crystal & system & theory & remark & result \\
\hline
gaseous BCl2(OMe) & name: dichloro(methoxy)borane & binary-encounter-Bethe (BEB) theory on G0W0 levels//ωB97X-D3(BJ) & this method missed its lab check & peak total electron-impact ionization cross section 12.7 Å² \\
monoclinic HfO$_{2}$ & Y-Ti pair ($\mathrm{Y_{Hf}}$–$\mathrm{Ti_{Hf}}$), defect charge of -1 & DFT (r2SCAN) & such values missed their lab check & initial-state O 1s binding-energy shift from the perfect crystal (one atom 3.0 Å from the defect's centre, the highest in value of 3 sorts there) -0.31 eV; initial-state O 1s binding-energy shift from the perfect crystal (one atom 3.1 Å from the defect's centre) -0.54 eV; initial-state O 1s binding-energy shift from the perfect crystal (one atom 3.2 Å from the defect's centre) -0.17 eV; initial-state O 1s binding-energy shift from the perfect crystal (one atom 3.6 Å from the defect's centre) -0.15 eV; initial-state O 1s binding-energy shift from the perfect crystal (one atom 3.8 Å from the defect's centre) -0.38 eV; initial-state O 1s binding-energy shift from the perfect crystal (one atom 4.1 Å from the defect's centre, the lower in value of 2 sorts there) -0.42 eV \\
the reaction HCOOH* → COOH* + H* on Mo(321) precovered with 1.2 PhEt per nm² & 1.67 nm² cell, PhEt: ethylbenzene & RPBE//rev-vdW-DF2 & the clean surface's cell may differ in width & energy of the transition state less that on the clean surface, both relative to the gas 0.14 eV \\
β-ZrF4(-111) & ligand transfer F* + Ga(CH3)3 → CH3* + GaF(CH3)2, which hands CH3 to a top Zr atom (originally bonded to 6 F), 1.80 nm² cell & ωB97M-V//r²SCAN+rVV10 & r2SCAN+rVV10 missed its lab check on barriers; a higher saddle may lie on the way; a lower path may exist; a more strongly bound state lies off this path & overall barrier (largest rise from any state to a later one, desorption included) 1.74 eV \\
gas-phase dissociative ionization e⁻ + ZrF4(NCMe) → ZrF4 + MeCN⁺ + 2 e⁻ & NCMe: acetonitrile & CCSD(T)//ωB97X-D3(BJ) & not checked against measurements & thermochemical threshold energy at 0 K 12.91 eV \\
otherwise H-covered Si(110) & band of the bend of SiH bonded to three Si (4 modes per cell) beside the reacting site before the step SiH2Cl2(g) → SiHCl2* + H* (at two bonded surface atoms (bare Si and bare Si)), 1.3 nm² cell & rev-vdW-DF2 & - & harmonic wavenumber (intensity-weighted mean) 610 cm-1 \\
an extra Ta atom in amorphous Si3N4 & Fermi level at mid-gap & HSE06 on r²SCAN geometries & not checked against measurements; a learned potential made the glass; the guest binds to a flaw of the glass in some cells & most stable charge state 1 e \\
unsaturated bond on a Si atom bonded to three other Si atoms, close to the interface of HfSiO$_{4}$ on Si(001) & 0.6 Å into the Si from interface 1, the upper (001) face of Si against HfSiO4, total charge 0, reaction: Si-H + H′2 → Si-H′ + HH′ & DFT (r2SCAN) & one path at one site in one model; the same calculation in HSE06 missed its lab check & energy of the initial state relative to the neutral passivated site alone and H2 in the gas 0.13 eV; energy of the transition state relative to the neutral passivated site alone and H2 in the gas 1.73 eV; energy of the final state relative to the neutral passivated site alone and H2 in the gas 0.13 eV \\